compound & space group & case & functional & result \\
\hline
Fe2Co & I4/mmm, no. 139 & (103) slab & DFT-r2SCAN & work function 4.91 eV \\
GaPF6 & R-3, no. 148 & - & DFT-r2SCAN & calculated band gap 5.93 eV \\